Computed values

[r2SCAN] amorphous InGaZnO_x (In/Ga/Zn molar ratio 1/3/2), 24 Zn atoms, non-defective cell, melt-quench realization 8 (remark: not checked against measurements; a learned potential made the glass): initial-state Zn 1s core-electron binding energy (CEBE) relative to the mean of all Zn atoms, averaged across the 19 with bonds to 4 O = -0.05 eV, initial-state Zn 1s core-electron binding energy (CEBE) relative to the mean of all Zn atoms, averaged across the 3 with bonds to 5 O = -0.14 eV